Computed values

- 1,2,4-triazole adsorbed on β-Si3N4(0001) with 6.0 F and 6.0 NH per nm², undissociated, 0.67 molecules/nm²: r2SCAN+rVV10 Bader charge on the adsorbate (net, positive for electron loss) 0.03 e, vacuum level shift upon adsorption -0.02 eV
- 2H-MoTe2 (space group P63/mmc), P on Mo's site: r2SCAN+rVV10 (remark: this charge state isn't settled) shortest P–Te separation, defect charge +1 2.62 Å, distance of the P atom from the lattice site, charge +1 1.09 Å
- loss of one H atom from adsorbed CH2CO to the Pt(111) surface, leaving CHCO* and H*: r2SCAN+rVV10//rev-vdW-DF2 (remark: the same calculation in rev-vdW-DF2 missed its lab check) forward activation barrier from the adsorbed reactant 0.64 eV, E_a,app (from the gas-phase reactant) -1.47 eV
- NiSbZr (space group Pnma, orthorhombic), at the r2SCAN equilibrium geometry, lattice constants ordered b < a < c: r²SCAN ⟨v_F⟩ 3.47 ×10⁵ m/s
- ZrCp(NMe2)3 adsorbed on hydroxylated anatase TiO2(001), with 4.7 terminal OH per nm², coverage 0.78 per nm², reacted: ZrC11H24N3 (with H from the surface, on O): r2SCAN+rVV10 (remark: not checked against measurements; the real surface's reconstruction is left out; other products may be lower) reactive adsorption energy from the gas (negative if exothermic) -2.19 eV
- isolated neutral F–Zr diatomic system, lowest state identified, atoms colliding head-on, vs. initial relative kinetic energy: scalar-relativistic ωB97M-V (remark: not checked against measurements) minimum internuclear distance at a collision energy of 1000 eV 0.4495 Å, minimum internuclear distance at a collision energy of 3000 eV 0.2938 Å
- O4Pd2Y (space group I4_1/a, tetragonal), r²SCAN geometry: r2SCAN + Boltzmann transport with a constant relaxation time (remark: this method missed its lab check on Hall coefficients for a constant mean free path; the mean Hall coefficient's sign depends on the scattering that is assumed; so anisotropic that a polycrystal's value can lie far from the mean; numerically unsure, as it hardly conducts in one direction) ordinary Hall coefficient for B ∥ a and ω_cτ ≪ 1 at 295 K (R_H < 0 for electrons) -4.62 ×10⁻¹⁰ m³/C, initial slope dρ_H/dB of the ordinary Hall resistivity at 295 K for B ∥ c (negative if electron-like) 0.502 ×10⁻¹⁰ m³/C, directionally averaged low-field Hall coefficient R_0 at T = 295 K -2.92 ×10⁻¹⁰ m³/C
- A-type La2O3, tantalum atom occupying a lanthanum lattice site: r²SCAN shortest Ta–O separation, defect charge +2 2.02 Å, distance of the Ta atom from the lattice site, charge +2 0.22 Å, shortest Ta–O separation, defect charge +1 1.96 Å, distance of the Ta atom from the lattice site, charge +1 0.45 Å, shortest Ta–O separation, defect charge 0 1.94 Å, distance of the Ta atom from the lattice site, charge 0 0.84 Å
- the gas-phase dissociative ionization e⁻ + TiF(NH2) → TiF + NH2⁺ + 2 e⁻: B2GP-PLYP-D3(BJ)//ωB97X-D3(BJ) (remark: not checked against measurements) E_th (thermochemical, 0 K) 15.13 eV
- Si dangling bond with two Si and one O back bonds near the interface of Si(001) with a HfO2/SiO2 stack, 0.5 Å inside the Si from interface 4, where its bottom (001) surface meets SiO2: HISS (remark: one site in one model; shallow levels aren't counted) energetically favored charge state with E_F at the VBM of silicon 1 e, stable charge q with the Fermi energy at the bottom of the Si conduction band 0.00 e
- the gas-phase dissociative electron attachment e⁻ + Ga(SiMe3)Cl2 → Ga(SiMe3)Cl + Cl⁻: PBE0-D3(BJ)//ωB97X-D3(BJ) (remark: not checked against measurements) E_th (thermochemical, 0 K) 0.75 eV
- Ta in place of Hf paired with N in place of O at the 180° domain wall on (010) in polar orthorhombic (Pca21) Hf0.5Zr0.5O2, charge state 0, 3-fold O site, defect positions (0, 0, 0) and (0.25, -0.25, 0.25) in the cell of the nonpolar parent phase, alternating cation layers along c, tetragonal pattern and polar-layer registry preserved, 1 defect/53 Å² of wall: r2SCAN+rVV10 minimum bond length at N in the domain where the defect is lowest in energy 1.92 Å, Bader charge of N in its preferred domain -1.60 e
- polar-oriented Al0.25Ga0.75N with Si3N4 overlayers, N atom (bonded to 1 H at 1.04 Å, 2 Si at 1.78 to 1.89 Å and 1 Ga at 2.19 Å; 3.2 Å from the defect's centre; 1.5 Å into the amorphous Si3N4 from the interface at the metal face (0001) of Al0.25Ga0.75N) at interstitial H (charge +1; 1.5 Å into the amorphous Si3N4 from the interface at the metal face (0001) of Al0.25Ga0.75N) in a stack: r2SCAN ΔSCF on HSE06 geometries (remark: atoms' shifts narrowly missed their lab check; one small model of the interface; includes this model's interface dipole) N 1s core-level shift relative to the mean binding energy inside defect-free Al0.25Ga0.75N 1.74 eV
- amorphous In-Ga-Zn oxide (In:Ga:Zn = 2:1:1), O atom (bonded to 2 In and 1 Ga; 2.86 Å from the defect) at an O vacancy (charge 0; the missing O was bonded to 2 In, 1 Ga and 1 Zn; nearest metals Ga at 1.7 Å, In at 2.0 Å, In at 2.2 Å, Zn at 2.2 Å and Zn at 3.1 Å): r²SCAN (remark: such values missed their lab check; a learned potential made the glass; it may ionize in a larger cell) ¹⁷O NMR quadrupolar coupling parameter C_Q 3.30 MHz, asymmetry η_Q of the quadrupole coupling tensor 0.35
- P21/c monoclinic phase of Hf0.5Zr0.5O2 with Ga dopants at 6.25% of cation sites and charge-neutralizing O vacancies at 1.56% of sites, polar-phase (001) in-plane lattice, ε_∥ = +2%, this phase in its lowest-energy epitaxial orientation, single quasirandom Hf15Zr15Ga2O63 supercell: GGA-PBEsol (remark: not checked against measurements) energy relative to the polar orthorhombic Pca2_1 film -79.7 meV per formula unit
- a-SiO2 slab with 4.1 surface OH per nm², reaction [C4H9O3P]H* + MoCl5 → [C4H9O3P]MoCl4* + HCl at a full inhibitor layer of butylphosphonic acid (bound by BuPO3H2 + OH* → PC4H10O3* + H2O; 3.4 per nm²), less one molecule per cell,, 1.45 nm² periodic slab model: optB88-vdW//r2SCAN+rVV10 (remark: not checked against measurements; a chelated product may be lower; one patch of a glass that a learned potential made; the slab has a lower form) reaction energy including product desorption, relative to the separated reactants -0.33 eV
- (10-14)-oriented NiCl2 surface, reaction Ni(SMe2)* + 2 Cl* → Ni vacancy + NiCl2(SMe2)(g) at a top Ni atom (originally bonded to 5 Cl), in-plane supercell area: 1.44 nm2: RPBE//r2SCAN+rVV10 (remark: not checked against measurements) desorption energy of the etching product 1.02 eV
- gaseous SeOCl2, name: dichlorooxoselenium: ωB97M-V without VV10//ωB97X-D3(BJ) (remark: not checked against measurements) isotropic static electronic polarizability 9.43 Å^3
- the gas-phase dissociation IrH(PF3)3 → Ir(PF3)3 + H: ωB97M-V//ωB97X-D3(BJ) (remark: not checked against measurements) BDE at 0 K 3.53 eV
- polar orthorhombic (Pca21) ZrO2, (111) film at +2% biaxial strain: LDA (remark: not checked against measurements) mean static k value at fixed strain 26.9, κ along the surface normal of the film (static, fixed strain) 25.9, mean optical dielectric constant 5.50, long-axis (a) static dielectric constant, strain-clamped 22.5, ε_22(0), electronic plus ionic, at fixed strain 29.5, κ along the polar axis c (static, fixed strain) 28.8
- α-BeO, phosphorus atom occupying an oxygen lattice site, q = -1, w/o free-carrier scattering, directional avg.: HSE06 (partly with r2SCAN force constants) + T-matrix and Boltzmann transport (remark: the same calculation in r2SCAN missed its lab check on dopants that give free carriers; the defect's scattering is probably a little low; the change in the bonds probably reaches beyond the atoms calculated) defect concentration for a 10% reduction in lattice thermal conductivity at 300 K 7.2e+18 per cm³, defect concentration for a 50% reduction in lattice thermal conductivity at 300 K 9e+19 per cm³
- hexagonal GaN, aluminum atom occupying a gallium lattice site, net charge 0 e: r²SCAN average net Bader charge of 4 nitrogen atoms at a distance of 1.9 Å from the defect centre -1.81 e, average net Bader charge of 11 gallium atoms at a distance of 3.2 Å from the defect centre 1.61 e, Q_N (Bader, single atom at r = 3.2 Å from the defect centre) -1.62 e
- bare (110) face of molybdenum, reaction C5H13O2Si* + H2O → C5H14O2Si + OH* at a full inhibitor layer of trimethoxy(propyl)silane (bound by Si(nPr)(OMe)3 → SiC5H13O2* + CH2O* + ½ H2; 2.0 per nm²), 1.54 nm² supercell, gas pressure 10 Pa: transition-state theory on rev-vdW-DF2//r2SCAN+rVV10 (remark: r2SCAN+rVV10 missed its lab check on layers' densities and losses; other bonds change too; the loss may only thin the layer; the saddle may be that of another motion) log10(r_net / s⁻¹) per site at 150 °C, competing reactions neglected -7.2, log10(r_net / s⁻¹) per site at 250 °C, competing reactions neglected -3.2, log10(r_net / s⁻¹) per site at 350 °C, competing reactions neglected -0.6, log10(r_net / s⁻¹) per site at 450 °C, competing reactions neglected 1.0
- a free-standing (110) film of 8 cation layers cut from tetragonal (P42/nmc) Hf0.5Zr0.5O2, indexed on a 3.6 × 3.6 × 5.2 Å cell, Hf and Zr in alternate planes, with 2 × (O replaced by 2 F) on each face per 26 Å² cell: r2SCAN+rVV10 (remark: not checked against measurements; it may have no barrier to the lower form; only metastable) avg. bond length (cation layer no. 7 from the higher-vacuum-level surface) 2.136 Å, avg. bond length (cation layer no. 8 from the higher-vacuum-level surface) 2.094 Å